Simulation summary

- OsGa2 (space group Fddd): r²SCAN elastic constant (C11) 368 GPa, elastic constant (C12) 96.5 GPa, elastic constant (C13) 148 GPa, elastic constant (C22) 291 GPa, elastic constant (C23) 142 GPa, elastic constant (C33) 420 GPa
- USb (space group Pm-3m): r²SCAN+rVV10 elastic constant (C11) 134 GPa, elastic constant (C12) 63.2 GPa, elastic constant (C44) 34.1 GPa
- FeNi9Al2 (space group P4/mmm, No. 123): r²SCAN elastic constant (C11) 287 GPa, elastic constant (C12) 162 GPa, elastic constant (C13) 164 GPa, elastic constant (C33) 287 GPa, elastic constant (C44) 154 GPa, elastic constant (C66) 152 GPa
- BaMgH4 (space group Cmcm, No. 63): r²SCAN elastic constant (C44) 18.2 GPa, elastic constant (C55) 52.1 GPa, elastic constant (C66) 25.0 GPa
- Ca2YS3 (space group Immm, No. 71): r²SCAN elastic constant (C11) 135 GPa, elastic constant (C12) 23.2 GPa, elastic constant (C13) 60.7 GPa, elastic constant (C22) 175 GPa, elastic constant (C23) 23.3 GPa, elastic constant (C33) 134 GPa
- MgZnSe2 (space group Cm, No. 8): r²SCAN+rVV10 elastic constant (C46) 7.1 GPa
- CaSnS2 (space group P21/m, No. 11): r²SCAN+rVV10 elastic constant (C11) 82.6 GPa, elastic constant (C12) 42.6 GPa, elastic constant (C13) 22.8 GPa, elastic constant (C22) 98.5 GPa, elastic constant (C23) 20.0 GPa, elastic constant (C33) 93.4 GPa
- BaAlGe3 (space group Fmm2, No. 42): r²SCAN elastic constant (C11) 99.8 GPa, elastic constant (C12) 60.8 GPa, elastic constant (C13) 22.8 GPa, elastic constant (C22) 97.6 GPa, elastic constant (C23) 22.2 GPa, elastic constant (C33) 118 GPa
- Y2Pt4Al5 (space group Fmmm, No. 69): r²SCAN elastic constant (C11) 233 GPa, elastic constant (C12) 82.6 GPa, elastic constant (C13) 96.1 GPa, elastic constant (C22) 195 GPa, elastic constant (C23) 104 GPa, elastic constant (C33) 236 GPa
- NiPd3Zn4 (space group I4/mmm, No. 139): r²SCAN (remark: elastically unstable) elastic constant (C11) 266 GPa, elastic constant (C12) 76.9 GPa, elastic constant (C13) 137 GPa, elastic constant (C33) 225 GPa, elastic constant (C44) 80.0 GPa, elastic constant (C66) -15.8 GPa
- CoSb2S2O4F12 (space group P-1, No. 2): r²SCAN+U+rVV10 elastic constant (C24) -2.9 GPa, elastic constant (C25) -4.1 GPa, elastic constant (C26) 3.0 GPa, elastic constant (C34) -2.4 GPa, elastic constant (C35) -3.0 GPa, elastic constant (C36) 2.9 GPa
- Na3BN2 (space group P21/c): r²SCAN elastic constant (C44) 28.1 GPa, elastic constant (C55) 22.9 GPa, elastic constant (C66) 37.0 GPa, elastic constant (C15) 9.2 GPa, elastic constant (C25) 3.3 GPa, elastic constant (C35) -7.9 GPa
- AgMg(SO4)2 (space group P21/c, No. 14): r²SCAN elastic constant (C44) 44.9 GPa, elastic constant (C55) 44.0 GPa, elastic constant (C66) 35.7 GPa, elastic constant (C15) -20.7 GPa, elastic constant (C25) -4.2 GPa, elastic constant (C35) -12.4 GPa
- Pd5Si2 (space group C2/c, No. 15): r²SCAN elastic constant (C46) 18.9 GPa
- ZnVO3 (space group Cmcm, No. 63): r²SCAN+U elastic constant (C11) 224 GPa, elastic constant (C12) 101 GPa, elastic constant (C13) 57.6 GPa, elastic constant (C22) 222 GPa, elastic constant (C23) 102 GPa, elastic constant (C33) 238 GPa
- La3RhAu (space group Cmcm, No. 63): r²SCAN (remark: elastically unstable) elastic constant (C11) 77.8 GPa, elastic constant (C12) 47.3 GPa, elastic constant (C13) 35.4 GPa, elastic constant (C22) 58.1 GPa, elastic constant (C23) 39.5 GPa, elastic constant (C33) 71.9 GPa
- BaMnF6 (space group R-3, No. 148): r²SCAN+U elastic constant (C15) 12.9 GPa
- Ti3C (space group Immm, No. 71): r²SCAN elastic constant (C44) 93.0 GPa, elastic constant (C55) 0.2 GPa, elastic constant (C66) 91.0 GPa
- Zr5P2Te4 (space group R-3m): r²SCAN+rVV10 elastic constant (C11) 138 GPa, elastic constant (C12) 40.2 GPa, elastic constant (C13) 33.6 GPa, elastic constant (C33) 82.6 GPa, elastic constant (C44) 29.5 GPa, elastic constant (C14) 7.6 GPa
- Mn2Pd3Sn (space group C2/m, No. 12): r²SCAN elastic constant (C44) 52.4 GPa, elastic constant (C55) 37.2 GPa, elastic constant (C66) 68.1 GPa, elastic constant (C15) 31.7 GPa, elastic constant (C25) -26.0 GPa, elastic constant (C35) -14.0 GPa
- AlMo4S8 (space group R3m, No. 160): r²SCAN elastic constant (C11) 177 GPa, elastic constant (C12) 64.2 GPa, elastic constant (C13) 54.7 GPa, elastic constant (C33) 183 GPa, elastic constant (C44) 49.0 GPa, elastic constant (C14) 5.0 GPa
- Sr3Zn4Al2 (space group C2/m, No. 12): r²SCAN elastic constant (C11) 54.0 GPa, elastic constant (C12) 35.7 GPa, elastic constant (C13) 19.3 GPa, elastic constant (C22) 80.5 GPa, elastic constant (C23) 26.0 GPa, elastic constant (C33) 63.7 GPa
- LaFeAl11 (space group C2/m): r²SCAN elastic constant (C46) -10.3 GPa
- C10H10F2S2 (space group P-1): r²SCAN+rVV10 elastic constant (C44) 6.9 GPa, elastic constant (C55) 5.4 GPa, elastic constant (C66) 8.3 GPa, elastic constant (C14) -3.0 GPa, elastic constant (C15) 0.5 GPa, elastic constant (C16) -0.6 GPa
- Ag2PdCr2O6 (space group C2/m, No. 12): r²SCAN+U elastic constant (C44) 5.9 GPa, elastic constant (C55) 4.8 GPa, elastic constant (C66) 70.8 GPa, elastic constant (C15) 2.7 GPa, elastic constant (C25) 1.5 GPa, elastic constant (C35) 6.9 GPa
- YRu6As4 (space group P-6m2, No. 187): r²SCAN elastic constant (C11) 362 GPa, elastic constant (C12) 140 GPa, elastic constant (C13) 160 GPa, elastic constant (C33) 317 GPa, elastic constant (C44) 103 GPa
- C12H10N2S2 (space group P21, No. 4): r²SCAN+rVV10 elastic constant (C11) 15.2 GPa, elastic constant (C12) 13.5 GPa, elastic constant (C13) 5.5 GPa, elastic constant (C22) 26.7 GPa, elastic constant (C23) 3.8 GPa, elastic constant (C33) 18.0 GPa
- HfMn2Ge2 (space group I4/mmm, No. 139): r²SCAN elastic constant (C11) 191 GPa, elastic constant (C12) 123 GPa, elastic constant (C13) 76.4 GPa, elastic constant (C33) 210 GPa, elastic constant (C44) 77.7 GPa, elastic constant (C66) 112 GPa
- Zr3RhPdAuZn3 (space group P-6, No. 174): r²SCAN elastic constant (C11) 216 GPa, elastic constant (C12) 111 GPa, elastic constant (C13) 116 GPa, elastic constant (C33) 163 GPa, elastic constant (C44) 61.1 GPa
- Sr6Te3Se2S (space group C2/m, No. 12): r²SCAN+rVV10 elastic constant (C11) 95.0 GPa, elastic constant (C12) 15.2 GPa, elastic constant (C13) 16.3 GPa, elastic constant (C22) 75.7 GPa, elastic constant (C23) 35.2 GPa, elastic constant (C33) 74.7 GPa
- MgZr2Se4 (space group P2/m, No. 10): r²SCAN elastic constant (C44) 35.6 GPa, elastic constant (C55) 39.4 GPa, elastic constant (C66) 44.3 GPa, elastic constant (C15) -4.4 GPa, elastic constant (C25) 5.6 GPa, elastic constant (C35) 3.1 GPa
- FeAgAl2 (space group P4/mmm, No. 123): r²SCAN elastic constant (C11) 203 GPa, elastic constant (C12) 74.2 GPa, elastic constant (C13) 101 GPa, elastic constant (C33) 134 GPa, elastic constant (C44) 85.1 GPa, elastic constant (C66) 104 GPa